MnFe5Al2 [P-4m2], (001) surface by RPBE (remark: on (001), next to Al, Fe and Mn) => RPBE energy of N2 fragments coadsorbed on neighboring sites -0.39 eV
Lu6Y6Ni2CuGa3Ge6 [No. 6], (101) surface plane by RPBE (remark: on the second side of (101), next to Ga and Lu) => RPBE energy of N2 fragments coadsorbed on neighboring sites -3.56 eV
LaMnSi [P4/nmm], (001) surface by RPBE (remark: on (001), next to La, Mn and Si) => RPBE energy of N2 fragments coadsorbed on neighboring sites -0.81 eV
ScNiSi [No. 62], (101) surface plane by RPBE (remark: on (101), next to Ni, Sc and Si) => RPBE energy of N2 fragments coadsorbed on neighboring sites -1.01 eV